Simulation summary

Formula & Space group & System & Theory & Level above valence band [eV] & Distortion energy [eV] & Hopping barrier [eV] \\
\hline
BeMgS₂ & I4̄2d, #122 & self-trapped hole (STH) & r2SCAN & 0.79 & 0.79 & 0.00 \\